r2SCAN+rVV10 predicts that amorphous Ta16.1Ti11.3Pb4.8O67.7 (remark: a learned potential made the glass; this method failed its lab check; its conductivities tend to be low) has a thermal conductivity (Allen-Feldman, 600 K) of 0.814 W/m·K.
r2SCAN+rVV10 predicts that amorphous C48B42H10 at 1.727 g/cm³ (remark: a learned potential made the glass; this method failed its lab check; its conductivities tend to be low) has a thermal conductivity (Allen-Feldman, 600 K) of 1.78 W/m·K.
r2SCAN+rVV10 gives amorphous In35.1Mg6.2O58.8 (remark: a learned potential made the glass; this method failed its lab check; its conductivities tend to be low) a thermal conductivity (Allen-Feldman, 100 K) of 0.421 W/m·K, a thermal conductivity (Allen-Feldman, 150 K) of 0.558 W/m·K, a thermal conductivity (Allen-Feldman, 200 K) of 0.655 W/m·K, a thermal conductivity (Allen-Feldman, 250 K) of 0.721 W/m·K, a thermal conductivity (Allen-Feldman, 400 K) of 0.821 W/m·K and a thermal conductivity (Allen-Feldman, 500 K) of 0.850 W/m·K.
r2SCAN+rVV10 gives amorphous As39Te33Se28 (remark: a learned potential made the glass; this method failed its lab check; its conductivities tend to be low) a thermal conductivity (Allen-Feldman, 600 K) of 0.138 W/m·K.
r2SCAN+rVV10 predicts that amorphous Si18.8La12.7Al4.7O63.8 (remark: a learned potential made the glass; this method failed its lab check; its conductivities tend to be low) has a thermal conductivity (Allen-Feldman, 600 K) of 0.779 W/m·K.
r2SCAN+rVV10 gives amorphous GeSbSe (atomic ratio Ge:Sb:Se = 18:17:65) (remark: a learned potential made the glass; this method failed its lab check; its conductivities tend to be low) a thermal conductivity (Allen-Feldman, 600 K) of 0.149 W/m·K.
r2SCAN+rVV10 gives amorphous Ga14Se64Te22 (remark: a learned potential made the glass; this method failed its lab check; its conductivities tend to be low) a thermal conductivity (Allen-Feldman, 600 K) of 0.149 W/m·K.
r2SCAN+rVV10 gives amorphous Hf12.6Ta11Si7.9O68.5 (remark: a learned potential made the glass; this method failed its lab check; its conductivities tend to be low) a thermal conductivity (Allen-Feldman, 100 K) of 0.338 W/m·K, a thermal conductivity (Allen-Feldman, 150 K) of 0.456 W/m·K, a thermal conductivity (Allen-Feldman, 200 K) of 0.545 W/m·K, a thermal conductivity (Allen-Feldman, 250 K) of 0.612 W/m·K, a thermal conductivity (Allen-Feldman, 400 K) of 0.730 W/m·K and a thermal conductivity (Allen-Feldman, 500 K) of 0.770 W/m·K.
r2SCAN+rVV10 predicts that amorphous GeTeSe (atomic ratio Ge:Te:Se = 33:39:28) (remark: a learned potential made the glass; this method failed its lab check; its conductivities tend to be low) has a thermal conductivity (Allen-Feldman, 100 K) of 0.128 W/m·K, a thermal conductivity (Allen-Feldman, 150 K) of 0.134 W/m·K, a thermal conductivity (Allen-Feldman, 200 K) of 0.136 W/m·K, a thermal conductivity (Allen-Feldman, 250 K) of 0.137 W/m·K, a thermal conductivity (Allen-Feldman, 400 K) of 0.139 W/m·K and a thermal conductivity (Allen-Feldman, 500 K) of 0.139 W/m·K.
r2SCAN+rVV10 predicts that amorphous AsTeSe (atomic ratio As:Te:Se = 26:28:46) (remark: a learned potential made the glass; this method failed its lab check; its conductivities tend to be low) has a thermal conductivity (Allen-Feldman, 600 K) of 0.142 W/m·K.
r2SCAN+rVV10 predicts that amorphous Si–Al–Hf–O–N (15.7 at.% Si, 12.2 at.% Al, 11.4 at.% Hf, 37 at.% O and 23.7 at.% N) (remark: a learned potential made the glass; this method failed its lab check; its conductivities tend to be low) has a thermal conductivity (Allen-Feldman, 600 K) of 1.08 W/m·K.
r2SCAN+rVV10 gives a-Ga0.68In0.25Zn0.07O1.465 (remark: a learned potential made the glass; this method failed its lab check; its conductivities tend to be low) a thermal conductivity (Allen-Feldman, 600 K) of 0.905 W/m·K.
r2SCAN+rVV10 gives amorphous Ge50Pb36Al14 oxide (remark: a learned potential made the glass; this method failed its lab check; its conductivities tend to be low) a thermal conductivity (Allen-Feldman, 100 K) of 0.266 W/m·K, a thermal conductivity (Allen-Feldman, 150 K) of 0.340 W/m·K, a thermal conductivity (Allen-Feldman, 200 K) of 0.388 W/m·K, a thermal conductivity (Allen-Feldman, 250 K) of 0.421 W/m·K, a thermal conductivity (Allen-Feldman, 400 K) of 0.475 W/m·K and a thermal conductivity (Allen-Feldman, 500 K) of 0.492 W/m·K.
r2SCAN+rVV10 gives amorphous Si:H (74 at.% Si and 26 at.% H, mass density 1.986 g cm⁻³) (remark: a learned potential made the glass; this method failed its lab check; its conductivities tend to be low) a thermal conductivity (Allen-Feldman, 600 K) of 0.585 W/m·K.
r2SCAN+rVV10 gives amorphous Hf14.1Zr13.4Al6.9O65.5 (remark: a learned potential made the glass; this method failed its lab check; its conductivities tend to be low) a thermal conductivity (Allen-Feldman, 100 K) of 0.418 W/m·K, a thermal conductivity (Allen-Feldman, 150 K) of 0.599 W/m·K, a thermal conductivity (Allen-Feldman, 200 K) of 0.738 W/m·K, a thermal conductivity (Allen-Feldman, 250 K) of 0.841 W/m·K, a thermal conductivity (Allen-Feldman, 400 K) of 1.01 W/m·K and a thermal conductivity (Allen-Feldman, 500 K) of 1.06 W/m·K.
r2SCAN+rVV10 gives amorphous Hf53Sc47 oxide (remark: a learned potential made the glass; this method failed its lab check; its conductivities tend to be low) a thermal conductivity (Allen-Feldman, 100 K) of 0.410 W/m·K, a thermal conductivity (Allen-Feldman, 150 K) of 0.591 W/m·K, a thermal conductivity (Allen-Feldman, 200 K) of 0.726 W/m·K, a thermal conductivity (Allen-Feldman, 250 K) of 0.823 W/m·K, a thermal conductivity (Allen-Feldman, 400 K) of 0.973 W/m·K and a thermal conductivity (Allen-Feldman, 500 K) of 1.02 W/m·K.
r2SCAN+rVV10 gives amorphous In29.1Zn13.7O57.3 (remark: a learned potential made the glass; this method failed its lab check; its conductivities tend to be low) a thermal conductivity (Allen-Feldman, 600 K) of 0.908 W/m·K.
r2SCAN+rVV10 predicts that amorphous Y14.7Hf11.7Al11.3O62.3 (remark: a learned potential made the glass; this method failed its lab check; its conductivities tend to be low) has a thermal conductivity (Allen-Feldman, 600 K) of 1.02 W/m·K.
r2SCAN+rVV10 predicts that amorphous GeTeSe (atomic ratio Ge:Te:Se = 26:39:35) (remark: a learned potential made the glass; this method failed its lab check; its conductivities tend to be low) has a thermal conductivity (Allen-Feldman, 100 K) of 0.120 W/m·K, a thermal conductivity (Allen-Feldman, 150 K) of 0.125 W/m·K, a thermal conductivity (Allen-Feldman, 200 K) of 0.127 W/m·K, a thermal conductivity (Allen-Feldman, 250 K) of 0.128 W/m·K, a thermal conductivity (Allen-Feldman, 400 K) of 0.129 W/m·K and a thermal conductivity (Allen-Feldman, 500 K) of 0.130 W/m·K.
r2SCAN+rVV10 gives amorphous Zr11.4Ta9.5Ge7Te3.8O68.3 (remark: a learned potential made the glass; this method failed its lab check; its conductivities tend to be low) a thermal conductivity (Allen-Feldman, 600 K) of 0.834 W/m·K.
r2SCAN+rVV10 gives amorphous GeSiTeSe (atomic ratio Ge:Si:Te:Se = 11:5:68:16) (remark: a learned potential made the glass; this method failed its lab check; its conductivities tend to be low) a thermal conductivity (Allen-Feldman, 100 K) of 0.116 W/m·K, a thermal conductivity (Allen-Feldman, 150 K) of 0.120 W/m·K, a thermal conductivity (Allen-Feldman, 200 K) of 0.121 W/m·K, a thermal conductivity (Allen-Feldman, 250 K) of 0.122 W/m·K, a thermal conductivity (Allen-Feldman, 400 K) of 0.123 W/m·K and a thermal conductivity (Allen-Feldman, 500 K) of 0.123 W/m·K.
r2SCAN+rVV10 gives amorphous Ge50In20Te30 (remark: a learned potential made the glass; this method failed its lab check; its conductivities tend to be low) a thermal conductivity (Allen-Feldman, 100 K) of 0.182 W/m·K, a thermal conductivity (Allen-Feldman, 150 K) of 0.194 W/m·K, a thermal conductivity (Allen-Feldman, 200 K) of 0.198 W/m·K, a thermal conductivity (Allen-Feldman, 250 K) of 0.201 W/m·K, a thermal conductivity (Allen-Feldman, 400 K) of 0.203 W/m·K and a thermal conductivity (Allen-Feldman, 500 K) of 0.204 W/m·K.
r2SCAN+rVV10 gives amorphous Si–La–O–N (26.7 at.% Si, 14.4 at.% La, 26.5 at.% O and 32.4 at.% N) (remark: a learned potential made the glass; this method failed its lab check; its conductivities tend to be low) a thermal conductivity (Allen-Feldman, 100 K) of 0.339 W/m·K, a thermal conductivity (Allen-Feldman, 150 K) of 0.478 W/m·K, a thermal conductivity (Allen-Feldman, 200 K) of 0.581 W/m·K, a thermal conductivity (Allen-Feldman, 250 K) of 0.658 W/m·K, a thermal conductivity (Allen-Feldman, 400 K) of 0.792 W/m·K and a thermal conductivity (Allen-Feldman, 500 K) of 0.839 W/m·K.
r2SCAN+rVV10 gives amorphous SiCN:H (47 at.% Si, 30 at.% C, 17 at.% N and 6 at.% H, mass density 2.497 g cm⁻³) (remark: a learned potential made the glass; this method failed its lab check; its conductivities tend to be low) a thermal conductivity (Allen-Feldman, 100 K) of 0.450 W/m·K, a thermal conductivity (Allen-Feldman, 150 K) of 0.702 W/m·K, a thermal conductivity (Allen-Feldman, 200 K) of 0.883 W/m·K, a thermal conductivity (Allen-Feldman, 250 K) of 1.01 W/m·K, a thermal conductivity (Allen-Feldman, 400 K) of 1.22 W/m·K and a thermal conductivity (Allen-Feldman, 500 K) of 1.29 W/m·K.
r2SCAN+rVV10 gives amorphous Ge39Ga30Se31 (remark: a learned potential made the glass; this method failed its lab check; its conductivities tend to be low) a thermal conductivity (Allen-Feldman, 100 K) of 0.256 W/m·K, a thermal conductivity (Allen-Feldman, 150 K) of 0.284 W/m·K, a thermal conductivity (Allen-Feldman, 200 K) of 0.297 W/m·K, a thermal conductivity (Allen-Feldman, 250 K) of 0.303 W/m·K, a thermal conductivity (Allen-Feldman, 400 K) of 0.310 W/m·K and a thermal conductivity (Allen-Feldman, 500 K) of 0.312 W/m·K.
r2SCAN+rVV10 gives amorphous SiBN:H (16 at.% Si, 36 at.% B, 27 at.% N and 21 at.% H, mass density 2.786 g cm⁻³) (remark: a learned potential made the glass; the glass is under strong stress; this method failed its lab check; its conductivities tend to be low) a thermal conductivity (Allen-Feldman, 100 K) of 0.439 W/m·K, a thermal conductivity (Allen-Feldman, 150 K) of 0.724 W/m·K, a thermal conductivity (Allen-Feldman, 200 K) of 0.956 W/m·K, a thermal conductivity (Allen-Feldman, 250 K) of 1.14 W/m·K, a thermal conductivity (Allen-Feldman, 400 K) of 1.47 W/m·K and a thermal conductivity (Allen-Feldman, 500 K) of 1.59 W/m·K.
r2SCAN+rVV10 gives amorphous Ta20.4Hf9.6O70.1 (remark: a learned potential made the glass; this method failed its lab check; its conductivities tend to be low) a thermal conductivity (Allen-Feldman, 100 K) of 0.342 W/m·K, a thermal conductivity (Allen-Feldman, 150 K) of 0.457 W/m·K, a thermal conductivity (Allen-Feldman, 200 K) of 0.544 W/m·K, a thermal conductivity (Allen-Feldman, 250 K) of 0.608 W/m·K, a thermal conductivity (Allen-Feldman, 400 K) of 0.721 W/m·K and a thermal conductivity (Allen-Feldman, 500 K) of 0.759 W/m·K.
r2SCAN+rVV10 gives amorphous Ga15.5In11.7Ge5.7Sn4.9O62.1 (remark: a learned potential made the glass; this method failed its lab check; its conductivities tend to be low) a thermal conductivity (Allen-Feldman, 600 K) of 0.904 W/m·K.
r2SCAN+rVV10 gives amorphous SiCN:H (45 at.% Si, 23 at.% C, 11 at.% N and 21 at.% H, mass density 2.408 g cm⁻³) (remark: a learned potential made the glass; this method failed its lab check; its conductivities tend to be low) a thermal conductivity (Allen-Feldman, 600 K) of 1.08 W/m·K.
r2SCAN+rVV10 gives amorphous Si25.7Zn11.5O62.8 (remark: a learned potential made the glass; this method failed its lab check; its conductivities tend to be low) a thermal conductivity (Allen-Feldman, 100 K) of 0.392 W/m·K, a thermal conductivity (Allen-Feldman, 150 K) of 0.520 W/m·K, a thermal conductivity (Allen-Feldman, 200 K) of 0.608 W/m·K, a thermal conductivity (Allen-Feldman, 250 K) of 0.671 W/m·K, a thermal conductivity (Allen-Feldman, 400 K) of 0.785 W/m·K and a thermal conductivity (Allen-Feldman, 500 K) of 0.827 W/m·K.
r2SCAN+rVV10 predicts that amorphous GeTe (atomic ratio Ge:Te = 19:81) (remark: a learned potential made the glass; this method failed its lab check; its conductivities tend to be low) has a thermal conductivity (Allen-Feldman, 100 K) of 0.125 W/m·K, a thermal conductivity (Allen-Feldman, 150 K) of 0.128 W/m·K, a thermal conductivity (Allen-Feldman, 200 K) of 0.130 W/m·K, a thermal conductivity (Allen-Feldman, 250 K) of 0.130 W/m·K, a thermal conductivity (Allen-Feldman, 400 K) of 0.131 W/m·K and a thermal conductivity (Allen-Feldman, 500 K) of 0.131 W/m·K.
r2SCAN+rVV10 gives amorphous Zr19.3Ti10Si4O66.7 (remark: a learned potential made the glass; this method failed its lab check; its conductivities tend to be low) a thermal conductivity (Allen-Feldman, 600 K) of 1.19 W/m·K.